With r2SCAN+rVV10, we obtain for C2H2/hydroxylated α-Al2O3(0001), bridging OH density 15.3 nm⁻² (molecularly adsorbed at 0.73 per nm²) a deformation energy of the substrate of 0.02 eV, an E(adsorbate in adsorbed geometry) − E(relaxed free adsorbate) of 0.01 eV, an interaction energy of the deformed adsorbate and surface of -0.38 eV, a non-local dispersion part of the adsorption energy of -0.12 eV, a zero-point energy change upon adsorption (ΔZPE) of 0.03 eV and a highest adsorbate harmonic frequency of 3474 1/cm. Calculations on Cl* on a-HfO2, OH density 6.7 nm⁻² (adsorbate loading of 0.84 per nm²) with r2SCAN+rVV10 (remark: one small patch, and a learned potential made the glass) yield a deformation energy of the substrate of 1.94 eV, an interaction energy of the deformed adsorbate and surface of -3.52 eV, a non-local dispersion part of the adsorption energy of -0.16 eV, a zero-point energy change upon adsorption (ΔZPE) of 0.03 eV and a highest adsorbate harmonic frequency of 251 1/cm. With r2SCAN+rVV10, we obtain for XeF2/a-SiO2 with 4.1 surface Si-CH3 groups per nm² (molecularly adsorbed at 0.69 per nm²) (remark: one small patch, and a learned potential made the glass; at best metastable, as a reacted form is lower in r2SCAN+rVV10) a deformation energy of the substrate of 0.06 eV, an E(adsorbate in adsorbed geometry) − E(relaxed free adsorbate) of 0.00 eV, an interaction energy of the deformed adsorbate and surface of -0.55 eV, a non-local dispersion part of the adsorption energy of -0.36 eV, a zero-point energy change upon adsorption (ΔZPE) of 0.02 eV and a highest adsorbate harmonic frequency of 523 1/cm. Calculations on AlHMe2 adsorbed on Si(100)-(2×1), with one Cl on each dimer atom (molecularly adsorbed at 0.85 per nm²) with r2SCAN+rVV10 (remark: at best metastable, as a reacted form is lower in r2SCAN+rVV10) yield a deformation energy of the substrate of 0.25 eV, an E(adsorbate in adsorbed geometry) − E(relaxed free adsorbate) of 0.07 eV, an interaction energy of the deformed adsorbate and surface of -0.75 eV and a non-local dispersion part of the adsorption energy of -0.29 eV.